Simulation summary

Zr4PdAg [P4/mmm] by SCAN → density of states within about 0.4 eV of the Fermi level 0.591 states/eV per atom
Pb2SiGe2C [P3m1] by HSE03 → density of states within about 0.4 eV of the Fermi level 0.171 states/eV per atom, highest zone-centre vibration of the computed cell 591.6 cm⁻¹, energy of mixing from Pb2SiGe3 and Pb2SiC3 in the P3m1 structure 84.81 meV/atom